Simulation summary

## hexagonal Rh3Nb (space group P6_3/mmc, no. 194)
PBEsol + Boltzmann transport results
remark: the same calculation in r2SCAN missed its lab check
ρa(295 K), phonon-limited: 10.2 μΩ cm
electrical resistivity due to phonon scattering at 295 K, current along c: 9.18 μΩ cm
direction-averaged phonon-limited resistivity at 295 K: 9.85 μΩ cm

## AlN(0001) slab with its topmost Al atoms present as 75% Al–NH2 and 25% Al–NH3, band of the symmetric N-H stretch of weakly hydrogen-bonded NH2 bonded to Al (6 modes per cell), cell covering 1.0 square nanometres
r2SCAN+rVV10 results
remark: the slab has an unscreened polarization field
bond length averaged over the stretching bonds: 1.012 Å
Cartesian harmonic force constant k coupling the two atoms along their bond: 41.3 eV/Å²
dHB(H···N): 2.34 Å

## amorphous Ga2O3, O vacancy (charge +1; the missing O was bonded to 3 Ga; nearest metals Ga at 1.5 Å, Ga at 1.8 Å, Ga at 2.3 Å, Ga at 3.2 Å and Ga at 3.3 Å)
HSE06 on r2SCAN geometries results
remark: not checked against measurements; a learned potential made the glass; this form is never the stable one in HSE06
overall ESR hyperfine broadening from In, Ga and H nuclei (standard deviation σ): 54.8 mT
standard deviation σ of the entire In, Ga and H hyperfine pattern in ESR after removing the nucleus with the largest contribution: 30.2 mT
spin PR (fraction of the ~180-atom supercell): 0.038

## single gas-phase pair of neutral Ni and Cu atoms, energies in the center-of-mass system, collision at zero impact parameter, lowest state found
scalar-relativistic Hartree-Fock results
remark: not checked against measurements
distance of closest approach at 3 eV: 1.806 Å
distance of closest approach at 10 eV: 1.505 Å
distance of closest approach at 30 eV: 1.237 Å
distance of closest approach at 100 eV: 0.971 Å
distance of closest approach at 300 eV: 0.747 Å
distance of closest approach at 1000 eV: 0.531 Å

## amorphous SiO2 with 4.1 OH per 100 Å² of surface, tetrakis(dimethylamido)hafnium adsorbed on a full inhibitor layer of bis(dimethylamino)dimethylsilane (bound by SiMe2(NMe2)2 + H* → SiC4H12N* + C2H7N; 2.1 per nm²), less one molecule per cell,, cell footprint 1.45 nm²
ωB97M-V//r2SCAN+rVV10 results
remark: not checked against measurements; one patch of a glass that a learned potential made; the reference layer relaxed to a lower form; the slab has a lower form
adsorption energy for molecular (undissociated) adsorption, negative if favourable: -0.88 eV

## amorphous gallium-zinc oxide (1:1 Ga:Zn), Ga atom (neighbours O at 1.88, 1.88 and 1.89 Å; nearest metal Zn at 2.94 Å; 1.81 Å from the defect) with the most spin in its sphere at an O vacancy (charge +1; the missing O was bonded to 2 Ga and 1 Zn; nearest metals Ga at 1.8 Å, Zn at 2.5 Å, Ga at 2.7 Å, Zn at 3.6 Å and Ga at 3.7 Å)
HSE06 on r2SCAN geometries results
remark: a learned potential made the glass; this form is never the stable one in HSE06
atomic s spin population ρs in the PAW sphere: 0.184 electrons
p-electron spin moment of the atom within its PAW sphere: 0.132 electrons
atomic d spin population ρd within the PAW radius: 0.003 electrons

## hexagonal Ru (space group P6_3/mmc, no. 194), freestanding 1.71 nm thick membrane with (0001) surface orientation, made, 8 atomic planes, ordered array of 7.9 F adatoms per nm² on the upper surface, at 300 K, current flow in the [11-20] direction, resolved by projecting onto atom-centered spheres
DFT (r2SCAN) results
proportion of the total ballistic conductance G_bal in atomic plane 6, counting from the top: 11.3 %
proportion of the total ballistic conductance G_bal in atomic plane 7, counting from the top: 12.0 %
proportion of the total ballistic conductance G_bal in atomic plane 8, counting from the top: 16.7 %

## dissociative electron ionisation of an isolated TeOCl2 molecule into TeCl2⁺, atomic oxygen and 2 outgoing electrons
PBE0-D3(BJ)//ωB97X-D3(BJ) results
remark: not checked against measurements
thermochemical onset at 0 K: 12.34 eV

## Al2O3 on In-terminated InAs(001), In atom (bonded to 4 As at 2.63 to 2.64 Å; 6.7 Å into the InAs from the interface) in a stack
r2SCAN ΔSCF on HSE06 geometries results
remark: atoms' shifts narrowly missed their lab check; one small model of the interface
In 3d binding energy shift relative to the average inside the InAs layer: 0.00 eV

## rhombohedral NbLiO3 (space group R3c, no. 161), H_{O}
r2SCAN with HSE06 band edges + a polaron self-interaction correction results
remark: the host's gap is unsure; this method missed its lab check
(0/+) charge transition level above the VBM: 4.19 eV
(0/+) charge transition level below the CBM: 0.84 eV

## dissociation of gaseous Y(SH) into Y and SH
CCSD(T)//ωB97X-D3(BJ) results
remark: not checked against measurements; an atom's spin-orbit lowering may be too small
BDE(0 K): 3.94 eV

## the aqueous cleavage of the B-N bond of B(NH2)(OH)-NHB(NH2)2 (a cluster model of boron nitride) by OH⁻, 3 further explicit waters, etchant at 1 mol/L, associative path
PBE0-D3(BJ)/SMD//B3LYP-D4 results
remark: this method missed its lab check
Δ‡G at 25 °C (greatest increase from the reactants or any preceding local minimum): 85.0 kJ/mol
log10 of the Eyring rate constant per bond (s⁻¹) at 25 °C and 1 M etchant: -2.1

## gas-phase reaction Al(CH3CH(CH3)O)(CH3)2 + SiH3OH → Al(CH3CH(CH3)O)(OSiH3)(CH3) + CH4, second reactant: a molecular model of a lone silanol, in its smallest model; surface modeled: silica
transition-state theory with Eckart tunneling on r2SCAN-D4//ωB97X-D3(BJ) results
remark: not checked against measurements; overstated, as the saddle lies below the reactants
log₁₀[k∞(100 °C)/(cm³ molec⁻¹ s⁻¹)]: -11.4
log₁₀[k∞(200 °C)/(cm³ molec⁻¹ s⁻¹)]: -12.4
log₁₀[k∞(300 °C)/(cm³ molec⁻¹ s⁻¹)]: -12.9
log₁₀[k∞(400 °C)/(cm³ molec⁻¹ s⁻¹)]: -13.3

## bare Mo(110), reaction Mo(C6H6)2 → C12H11Mo* + H* (by C-H scission) at a full inhibitor layer of bis(dimethylamino)dimethylsilane (bound by SiMe2(NMe2)2 → SiC6H17N2* + ½ H2; 2.0 per nm²), less one molecule per cell,, 1.54 nm² cell
rev-vdW-DF2//r2SCAN+rVV10 results
remark: not checked against measurements; a structure isn't fully relaxed; an unconfirmed saddle; its electronic state is in doubt; the inhibitors move aside, over an unknown barrier
TS energy relative to separated reactants: -2.61 eV
increase in TS energy caused by the inhibitor, relative to the uninhibited surface, each at its best site: 0.32 eV

## gas-phase reaction BiH2(NMe2) → BiH3 + MeN=CH2
PBE0-D3(BJ) results
absolute wavenumber of the transition state's imaginary normal mode: 843 1/cm
internuclear distance of the partially broken C-H bond in the activated complex: 2.016 Å
internuclear distance of the partially broken Bi-N bond in the activated complex: 2.278 Å
Bi-H distance of the forming bond at the TS: 2.168 Å

## monoclinic ZrO2, Co_{Zr}, total magnetic moment 5 μB for q = +2 and 4 μB for q = +1
hybrid DFT (HSE06) results
remark: the same atoms are lower as another defect; the spin is unsure; the host also self-traps holes; such energies were too low in their lab check
vertical photoionisation energy for hole release from charge state +2: 1.61 eV

## Mg substituting for Sn in free-standing monolayer 1T-SnSe2
dielectric-dependent range-separated hybrid r2SCAN results
remark: such values missed their lab check
(0/2+) charge transition level above the VBM: 0.55 eV
(0/2+) charge transition level below the CBM: 1.81 eV
position of the +2/0 defect transition level relative to E_vac: -6.49 eV
(2-/0) charge transition level above the VBM: 1.72 eV
(2-/0) charge transition level below the CBM: 0.64 eV
position of the 0/-2 defect transition level relative to E_vac: -5.33 eV

## 4H-SiC (space group P63mc), B on C's site next to interstitial O, 4H polytype, charge +2, spin 1/2, on the quasi-cubic site of C, about Cs symmetry, nucleus: Si with 4 C at 1.85 to 1.89 Å, 4.46 Å from the atom with the most spin, mean of 2 alike
PBEsol on HSE06 geometries results
remark: the isotropic part lacks core polarization
isotropic hyperfine interaction with the ²⁹Si nucleus: -5.84 MHz
b(²⁹Si) (A∥ = a + 2b): -2.11 MHz

## aqueous conversion of [Fe(C6H4NO2)(H2O)4]²⁺ (octahedral, sextet, ligand bound by 1 carboxyl O and 1 ring N) to [Fe(C6H5NO2)(OH)(H2O)3]²⁺ (octahedral, sextet, ligand bound by 2 carboxyl O, protonated at ring N), balanced by liquid water; ligand, in any protonation state: picolinate
ωB97M-V/SMD//B3LYP-D4 with no outer waters results
remark: not checked against measurements
ΔG°(25 °C): 21.1 kJ/mol

## cubic NiSi2 (space group Fm-3m, no. 225), no deviation from stoichiometry
r2SCAN + transition-state theory with r2SCAN vibrations results
remark: this method missed its lab check on diffusion in compounds; which defect holds an off-stoichiometry is unsure; leaves out a mechanism that could be faster
Arrhenius activation energy of the Ni net-transport diffusion coefficient (not the tracer one) at 300 °C: 2.90 eV
lg D of Ni at 100 °C, mass-transport diffusivity rather than tracer diffusivity, D in cm² s⁻¹: -38.6
lg D of Ni at 300 °C, mass-transport diffusivity rather than tracer diffusivity, D in cm² s⁻¹: -25.0
lg D of Ni at 400 °C, mass-transport diffusivity rather than tracer diffusivity, D in cm² s⁻¹: -21.2
Arrhenius prefactor of the net-transport (non-tracer) diffusivity of Ni: 3 cm²/s
activation volume for net-transport (non-tracer) diffusion of Ni: 0.73 atomic volumes

## amorphous multicomponent oxide with In, Ga and Zn cations in a mole ratio of 1:4:1, O atom (neighbours Ga at 1.83 Å (which has 4 O), Zn at 1.97 Å (6 O), In at 2.08 Å (4 O); 3.33 Å from the defect) at an O vacancy (charge +1; the missing O was bonded to 1 In, 1 Ga and 1 Zn; nearest metals In at 2.0 Å, Ga at 2.1 Å, Zn at 2.2 Å, Ga at 3.3 Å and Ga at 3.7 Å)
LAK on r2SCAN geometries results
remark: not checked against measurements; a learned potential made the glass; this form is never the stable one in HSE06
¹⁷O isotropic hyperfine coupling constant: -45.0 MHz
¹⁷O hyperfine principal value (smallest in magnitude): -36.3 MHz
¹⁷O hyperfine principal value (intermediate in magnitude): -36.5 MHz
largest-magnitude principal value of the ¹⁷O hyperfine tensor: -62.2 MHz

## cubic AgY (space group Pm-3m, no. 221), r²SCAN geometry
DFT (PBEsol) results
⟨vF⟩: 6.07 ×10⁵ m/s

## reaction Ti(CH3)Cl3* + Al* → Ti(CH3)Cl2* + AlCl* on Al-terminated γ-TiAl(110)
harmonic transition-state theory on optB88-vdW//rev-vdW-DF2 results
remark: the same calculation in rev-vdW-DF2 missed its lab check on barriers
common logarithm of the rate constant of the forward reaction in s⁻¹ per site, at 200 °C and unit coverages: 10.1
common logarithm of the rate constant of the forward reaction in s⁻¹ per site, at 300 °C and unit coverages: 10.5
common logarithm of the rate constant of the forward reaction in s⁻¹ per site, at 400 °C and unit coverages: 10.9
log10 of the reverse reaction rate per site in s⁻¹ at unit coverages and 300 °C: 6.5

## surface step CoH(PF3)4* + H* → Co(PF3)4* + H2* on the Co/Si-terminated (100) face of CoSi
rev-vdW-DF2 results
remark: this method missed its lab check
activation barrier with respect to the separately adsorbed reactants: 0.33 eV